DFT results

compound, space group, system, functional, result
orthorhombic AlZn2AuLa, Imm2, -, OFR2, average DOS within approximately ±0.2 eV of the Fermi level 0.583 states/eV per atom
tetragonal CdNa2GeSe4, I-4, -, r2SCAN+D3(BJ)-ATM, conduction-band effective mass 0.26 m_e
orthorhombic Ga3NAs2, Pmm2, -, r²SCAN, lowest optical phonon frequency at Γ (imaginary shown as negative) 64.65 cm^-1
CsLiMgS2, I-4m2, -, PBE0, calculated energy gap 5.06 eV
rhombohedral Sc3Sb2, R-3m, -, r2SCAN+SOC, ΔHf -0.78 eV per atom
Na2MgZnAs2, P-4m2, -, r2SCAN+D3(BJ), calculated energy gap 0.82 eV
triclinic TeS, P1, -2% equibiaxial strain in (001), PET-OMat-S+D3(BJ) (machine-learned potential), strain energy 1.982 meV per atom; mean biaxial stress (tension positive) -0.620 GPa
trigonal TiHfNS, P-3m1, -, PBEsol, lowest optical phonon frequency at Γ (imaginary shown as negative) 110.9 cm^-1; e-ph resistivity at 300 K (I ∥ ab) 18.89 μΩ·cm; phonon-induced electrical resistivity in the c direction at 300 K 39.23 μΩ·cm; λ 0.466; electronic mean free path at T = 300 K 5.579 nm